Calculated properties

Ca3Si8P14 (P2_1/c, #14), (100) surface, P termination above P, P and 2 Si | r2SCAN | calculated gap at face: 0.98 eV
4H-SiC, oxygen–nitrogen defect pair (O(i)–N(C)) | HSE06 | net spin moment (charge +1): 0 μB | net spin moment (charge -1): 0 μB
GaLaOSe2 (Pca2_1, #29), (100) surface, half a layer of O termination above Ga, from the bulk band edges | r2SCAN | ionization potential: 5.87 eV
Zn2Au3Ag (Cmmm, #65), (100) surface, Zn2Au3Ag termination above Zn2Au3Ag | r2SCAN | outer atoms move out from slab middle (Zn): -0.06 Å | outer atoms move out from slab middle (Ag): 0.21 Å